Task: estimate the r2SCAN result for FeScB4 in Pbam, no. 55.
Answer: average Sc Bader charge 1.69 e, average Fe Bader charge 0.41 e and average B Bader charge -0.53 e